[LAK on r²SCAN geometries] InGaZnO4 in a low-density amorphous state at 4.75 g/cm³, In atom (neighbours O at 2.09, 2.10, 2.12 and 2.40 Å; nearest metal Ga at 3.17 Å; 2.31 Å from the defect) with the most spin in its sphere at an O vacancy (charge +1; the missing O was bonded to 3 In; nearest metals In at 2.2 Å, In at 2.3 Å, In at 3.0 Å, Zn at 3.2 Å and In at 3.7 Å) (remark: a learned potential made the glass; this form is never the stable one in HSE06): s contribution to the local spin moment in the PAW sphere = 0.064 electrons, p spin population ρp inside the atom's PAW sphere = 0.031 electrons, atomic d spin population ρd within the PAW radius = 0.006 electrons